Computed values

[r2SCAN] HfSiGe2O8 (P2/m): computed direct band gap = 2.535 eV
[HSE06] Zn2PN3 (Cmc21): computed direct band gap = 4.992 eV
[SCAN] Au2RbCsTe2Se4 (C2), [100] axis strained uniaxially by +1%: computed direct band gap = 1.463 eV
[B3LYP] stannite Cu2ZnSiTe4 (I-42m), +0.75% uniaxial strain along [110]: computed direct band gap = 1.222 eV, total energy per atom referenced to zero strain = 0.332 meV/atom, uniaxial stress (+ tensile, − compressive) = 0.490 GPa [lab value: unstrained Cu2ZnSiTe4 (stannite, I-42m): band gap 1.47 eV (300 K, direct)]
[DD-r2SCANH] Mg2BrI3 (Pm), [010] axis strained uniaxially by -3%: computed direct band gap = 5.698 eV
[evGW0@PBEsol] RbKCa2As2 (P4mm), on the lattice of RbKCa2P2: computed direct band gap = 2.709 eV
[PBEsol] PdNaCsO2 (C2/m): computed direct band gap = 1.062 eV
[HSE12s] GeSi3C3Sn (Cm), +1% biaxial strain in the (010) plane, other dimensions held: computed direct band gap = 0.701 eV
[mBJ] CaB2SiO6 (R-3), +2% equibiaxial strain in (11-20), other strain components zero: computed direct band gap = 8.058 eV
[r2SCAN] ZrSnO4 (P21/c): computed direct band gap = 3.302 eV
[GLLB-SC] Sr2Ta2O7 (Cmcm), +3.38% shear strain between [100] and [001]: computed direct band gap = 5.180 eV [lab value: unstrained Sr2Ta2O7 (Cmcm): band gap 4.55 eV (powder)]
[mTASK] MgAs2 (I4122): computed direct band gap = 2.083 eV